DFT results

* A-type La₂O₃, Al-for-La substitution, charge -1, spin 1/2, about Cs symmetry, nucleus: La with 7 O at 2.34 to 2.88 Å, 3.74 Å from the atom with the most spin: DD-PBE0 on HSE06 geometries (remark: hardly checked against measurements for such a metal; the cell is far too small for this state; the orbital term is left out, and may be large; the isotropic part lacks core polarization) A_iso(¹³⁹La) 31.0 MHz, b(¹³⁹La) (A∥ = a_iso + 2b) 5.58 MHz
* V_O in a-In-Ga-Zn-O (In:Ga:Zn = 10:1:1), 177-atom cell, configuration 2, Fermi energy at the conduction band edge, ½O₂ reference: r2SCAN (remark: a learned potential made the glass; not checked against measurements) minimum formation energy among the sites for charge +2 1.18 eV, minimum formation energy among the sites for charge 0 2.63 eV
* OH-terminated amorphous Al₂O₃ (7.2 OH nm⁻²), reaction O-H* + Mo(MeCp)(CO)2(NO) → O-Mo(CO)2(NO)* + MeCpH (Mo(MeCp)(CO)2(NO) = dicarbonyl(methylcyclopentadienyl)(nitrosyl)molybdenum) at a full inhibitor layer of (dimethylamino)trimethylsilane (bound by SiMe3(NMe2) + H* → SiC3H9* + C2H7N; 2.7 per nm²), slab cell with a surface area of 1.11 nm²: r2SCAN+rVV10 (remark: not checked against measurements; from a constrained structure, not a true saddle; one patch of a glass that a learned potential made; the slab has a lower form) E_TS relative to the separated reactants 1.77 eV, activation energy E_a referenced to the adsorbed state 2.53 eV, shift of the transition-state energy by the inhibitor, inhibited less uninhibited surface, each at its best site 1.59 eV
* Ti(CH3NCH2)(N(CH3)2) adsorbed on Si-terminated TiSi(210) (axes b < c < a): rev-vdW-DF2 d_min(Ti–Si), adsorbate Ti to surface Si 2.45 angstrom, shortest titanium-titanium bond from adsorbate to surface 2.98 angstrom, d_min(N–Ti), adsorbate N to surface Ti 2.12 angstrom, d_max(Ti-C) within the adsorbate 2.50 angstrom, d_max(Ti-N) within the adsorbate 2.10 angstrom, d_max(C-N) within the adsorbate 1.47 angstrom
* the gas-phase reaction TeH(OMe) → Te + MeOH: PBE0-D3(BJ) (remark: not checked against measurements; the products need a change of spin) one-step activation enthalpy at 298 K 155.2 kJ/mol, single-step entropy of activation, ΔS‡, at 298 K and 1 bar -7 J/(mol K)
* a-InGaZnO₄ (cooling rate 270 K/ps), In atom (bonded to 5 O; 3.29 Å from the defect) at interstitial H (charge +1; as a hydroxyl; nearest metals Zn at 2.6 Å, Ga at 2.7 Å, In at 2.7 Å, Zn at 2.7 Å and Zn at 2.8 Å): r2SCAN (remark: such values missed their lab check, which had only other elements; a learned potential made the glass) ¹¹⁵In C_Q -176 MHz, EFG tensor asymmetry 0.64
* TiBr₄ on the 2×1 reconstructed Si(100) surface terminated by one H per dimer atom, molecularly adsorbed at 0.85 per nm²: r2SCAN+rVV10 Bader net charge on the adsorbed molecule or its fragments -0.01 e, VL shift upon adsorption 0.03 eV
* O atom transfer from adsorbed CO₂ to the Si-terminated (112) surface of tetragonal WSi₂, leaving CO*: harmonic transition-state theory on r2SCAN+rVV10//rev-vdW-DF2 (remark: the same calculation in rev-vdW-DF2 missed its lab check on barriers; the surface itself rearranges) log10 k_b (s⁻¹ per site, unit coverages) at 300 °C 6.5
* gas-phase ion-pair formation e⁻ + B(iPr)Cl2 → B(iPr)Cl⁺ + Cl⁻ + e⁻: CCSD(T)//ωB97X-D3(BJ) (remark: not checked against measurements) thermochemical onset at 0 K 8.17 eV
* O atom elimination from VOCl₂ upon gas-phase electron capture to leave the VCl₂⁻ anion: CCSD(T)//ωB97X-D3(BJ) (remark: not checked against measurements; some of this molecule's thresholds have a large triples correction) thermochemical onset at 0 K 4.65 eV
* amorphous mixed oxide of indium, gallium and zinc in the atomic proportions 1:1:2, O atom (neighbours Ga at 1.83 Å (which has 4 O), Zn at 1.94 Å (4 O), Zn at 1.94 Å (5 O)), no defects, quench #4, broadening = 1 eV, energy calibrated to expt. ZnO peak: r2SCAN with half a core hole (remark: such values missed their lab check; a learned potential made the glass) X-ray absorption onset E_onset at the O K edge (0.25 Mb criterion) 532.41 eV, normalized first moment of the O K-edge XAS spectrum over 528–548 eV 539.03 eV, O K-edge XANES peak energy (peak 1 of 2) 536.2 eV, absorption peak position E_peak at the O K edge (peak 2 of 2) 537.7 eV
* cyclo[C(CH)CHCHCHCHCH](ads) + O(ads) → cyclo[C(C)CHCHCHCHCH](ads) + OH(ads) on Mo(110): harmonic transition-state theory on rev-vdW-DF2 (remark: this method missed its lab check on barriers) log10 of the site-normalized forward rate constant in s⁻¹ at unit coverages, 200 °C 0.2, log10 of the site-normalized forward rate constant in s⁻¹ at unit coverages, 300 °C 2.5, log10 of the site-normalized forward rate constant in s⁻¹ at unit coverages, 400 °C 4.1, log10 k_b (s⁻¹ per site, unit coverages) at 300 °C 10.0
* bare tungsten(110), reaction Hf(NMe2)4 → C8H23HfN4* + H* (by C-H scission; Hf(NMe2)4 = tetrakis(dimethylamido)hafnium) at a full inhibitor layer of (diethylamino)trimethylsilane (bound by SiMe3(NEt2) → SiC7H18N* + ½ H2; 2.0 per nm²), less one molecule per cell,, 10 Pa gas pressure, 1.48 nm² cell: transition-state theory on r2SCAN+rVV10 (remark: not checked against measurements; an unconfirmed saddle; with estimated vibrations) log10 of the site-normalized net reaction rate in s⁻¹ at 150 °C, with competing channels neglected 4.1, log10 of the site-normalized net reaction rate in s⁻¹ at 250 °C, with competing channels neglected 4.1, log10 of the site-normalized net reaction rate in s⁻¹ at 350 °C, with competing channels neglected 4.0
* gaseous SiCl3(dmp), name: trichloro(3-dimethylaminopropyl)silane: ωB97X-D3(BJ) zero-point energy 4.793 eV
* amorphous HfO₂ with a surface OH density of 6.7 nm⁻², surface O atom (bonded to 3 Hf; 3.9 Å below the adsorbate-free surface's top heavy atom) beside intact adsorbed HfCp(NMe2)3, surface coverage 0.84 nm⁻²: HSE06 ΔSCF on r2SCAN+rVV10 geometries (remark: its lab check passed, but had no case like this; one small patch, and a learned potential made the glass; at best metastable, as a reacted form is lower; a bond of the surface opens) O 1s XPS binding energy referred to the vacuum level of the surface before adsorption and calibrated to a single measured peak 534.27 eV, XPS chemical shift of O 1s from the substrate component -0.08 eV
* clean (001) face of TiSi₂ in the C54 structure, surface Ti atom (bonded to 8 Si, and to N of the adsorbate; level with the adsorbate-free surface's top heavy atom) beside intact adsorbed NF3, surface coverage 0.64 nm⁻²: r2SCAN ΔSCF on r2SCAN+rVV10 geometries (remark: its lab check passed, but had no case like this; the thin slab distorts; the surface is metastable, as it has a lower form; at best metastable, as a reacted form is lower) XPS chemical shift of Ti 2p3/2 from the substrate component 0.40 eV, Ti 2p3/2 initial-state shift vs. the substrate line 0.75 eV, Ti 2p3/2 final-state shift vs. the substrate line -0.35 eV
* antipolar orthorhombic (Pbca) Hf0.5Zr0.5O2 with Sc on 6.25% of the cation sites and F on 3.12% of the anion sites, stress-free, one quasi-random Hf15Zr15Sc2O62F2 cell: r2SCAN+rVV10 mean Bader net atomic charge on scandium 2.14 e, mean Bader net atomic charge on hafnium 2.73 e, mean Bader net atomic charge on zirconium 2.69 e, mean Bader net atomic charge on oxygen -1.35 e, mean Bader net atomic charge on fluorine -0.82 e
* tetragonal (P42/nmc) Hf0.5Zr0.5O2 with Si on 6.25% of the cation sites and uncompensated vacancies on 3.12% of the O sites, stress-free, one quasi-random Hf15Zr15Si2O62 cell: r2SCAN+rVV10 (remark: the tetragonal cell is distorted, and is tetragonal only on average) calculated density 7.987 g/cm3, effective polar vibrational mode frequency 246 1/cm
* (011̄2) InF₃, reaction In(Me2amd)2* + F* + H(Me2amd)(g) → In(Me2amd)3* + HF(g) (Me2amd = N,N'-dimethylacetamidinate) at a top In atom (originally bonded to 6 F), A = 1.17 nm² per surface cell: RPBE//r2SCAN+rVV10 (remark: not checked against measurements; a state may be metastable; crowded by its periodic images) reaction energy of ligand uptake 0.95 eV
* aqueous SiCl₂(OH)-Cl + H2O reaction (Si–Cl cleavage assisted by HF), 3 additional explicit water molecules, 1 M etchant, associative mechanism: DLPNO-CCSD(T)/CBS//B3LYP-D4 plus ωB97M-V/SMD solvation (remark: this method missed its lab check) Δ‡G at 25 °C (greatest increase from the reactants or any preceding local minimum, counting those off the path) 57.8 kJ/mol, log10(k_Eyring/s⁻¹) per bond at 25 °C with 1 mol/L etchant 2.7
* amorphous SiO₂ surface with a coverage of 4.1 OH/nm², etch step (*O)SiF3 + NH3(g) → *OH + SiF3(NH2)(g) (NH3 breaking the last Si-O back bond; once the site has reacted with 2 HF), at the Si atom initially coordinated to three F at 1.56, 1.57 and 1.57 Å and one O at 1.60 Å, breaking the 1.60 Å bond, 1.45 nm² supercell: HSE06-D3(BJ)//r2SCAN+rVV10 (remark: one patch of a glass that a learned potential made; one site of one small amorphous model; the surface is metastable, as it has a lower form) vacuum-aligned lowest unoccupied level of the product slab, free of gaseous products -1.39 eV
* amorphous In-Ga oxide (In:Ga = 2:1), Ga atom (bonded to 5 O; 3.81 Å from the defect) at an O vacancy holding one H (charge +1; as H on metal; the missing O was bonded to 2 In and 1 Ga; nearest metals Ga at 1.9 Å, In at 2.0 Å, In at 2.1 Å, Ga at 3.4 Å and In at 3.6 Å): r2SCAN (remark: not checked against measurements; a learned potential made the glass; without the cell's charged background, about 0.2 eV higher per unit of positive charge; with the core hole its sign may differ) initial-state chemical shift of the Ga 1s binding energy from its mean in the defect-free film -0.25 eV, Ga 1s binding energy shift without final-state effects, relative to the same atom in the absence of the defect -0.07 eV
* the aqueous cleavage of the Si-O bond of Si(CH3)3-OSi(OH)3 (a cluster model of a silylated oxide or low-k film) by F⁻, 3 further explicit waters, etchant at 1 mol/L, associative path: r2SCAN-D4/SMD//B3LYP-D4 (remark: this method missed its lab check) Δ‡G at 25 °C (greatest increase from the reactants or any preceding local minimum) 87.9 kJ/mol, log10(k_Eyring/s⁻¹) per bond at 25 °C with 1 mol/L etchant -2.6
* gas-phase reaction TaCl4(NEt2) → TaCl4(NHEt) + C2H4: CCSD(T)//PBE0-D3(BJ) (remark: not checked against measurements) enthalpy change of the reaction at 298 K 80.6 kJ/mol
* fluorinated rutile SnO₂(110) slab (initially 4.7 terminal F nm⁻² and 4.7 μ-F nm⁻²) with 3.1 O nm⁻² exchanged for 2 F each, A = 1.29 nm² per surface cell: RPBE//r2SCAN+rVV10 (remark: a rebuilt layer, which a real surface needn't reach; sensitive to the slab's thickness) change in vacuum level on surface modification, aligned to the potential in the slab interior 0.77 eV
* amorphous form of Ga₂O₃, O atom (bonded to 3 Ga at 1.82 to 2.01 Å) (the higher in coupling of 2 such), undefected host, quenched structure no. 4: HSE06 on r2SCAN geometries (remark: such values missed their lab check; a learned potential made the glass) ¹⁷O C_Q 6.47 MHz
* a-Al₂O₃/a-InGaZn₄O₇ stack, O atom (bonded to 2 Al at 1.73 to 1.78 Å and 1 Zn at 1.91 Å; 2.9 Å from the defect's centre; 0.8 Å into the amorphous Al2O3 from the interface) at an O vacancy with added 2 H (charge +2; 0.1 Å into the amorphous Al2O3 from the interface) in a stack: HSE06 ΔSCF (remark: atoms' shifts narrowly missed their lab check; one small model of the interface; includes a wider rearrangement of the stack; atoms move off their sites; includes this model's interface dipole) core-level shift (CLS) of O 1s from its mean binding energy inside the pristine (defect-free) amorphous InGaZn₄O₇ 0.88 eV
* process H₂O₂ + SiH₂(OH)(SiH₂F) → H₂O + SiH₂(OH)(OSiH₂F) in the aqueous phase, purely implicit solvation in pure water, undissociated molecules at 1 M: DLPNO-CCSD(T)/CBS//B3LYP-D4 plus ωB97M-V/SMD solvation (remark: checked against only a few measurements) ΔG_rxn at 25 °C -581.4 kJ/mol
* gaseous GeF(OH)3⁻, doublet, anion of: fluorotrihydroxygermane: ωB97X-D3(BJ) largest oxygen–germanium–oxygen bond angle 111 deg
* gaseous Al(C4H10O)Cl3 (C4H10O has SMILES CCOCC), from the crystal with space group P21/c, 4 formula units per primitive cell: rev-vdW-DF2 electric dipole moment 7.20 D, lowest harmonic wavenumber 32 1/cm, d_avg(Al–Cl) 2.123 angstrom, d_avg(Al–O) 1.897 angstrom
* ferroelectric Pca2_1 Hf₀.₅Zr₀.₅O₂(001) film sandwiched between Ti-terminated TiN(111) electrodes under short-circuit conditions, 8 cation planes thick, ordered alloy, rock-salt TiN strained to fit the film, abrupt single-domain model, polarization counted from cubic fluorite, with 1 O removed for each outermost cation at its top interface: r2SCAN+rVV10 (remark: not checked against measurements; a band edge is near the Fermi level in r2SCAN+rVV10, so carriers may spill into the film; such voltages were far off in lab checks, mostly with the wrong sign) built-in potential V_bi (n-type Schottky barrier at the top electrode minus that at the bottom, at D = 0) -0.05 V
* magnesium on hafnium's site in a stack of monoclinic HfO₂(001) sandwiched between Ti₃AlC(001) electrodes, 2.9 Å from the electrode surface plane at interface 1, coordinated by 6 O, 7.5×10¹³ cm⁻²: HSE06 (remark: one site in one model; run without spin; a hybrid's energy for a metal is a doubtful reference; not checked against measurements) formation energy at the electrode's Fermi level (against hcp Mg and hcp Hf) 0.24 eV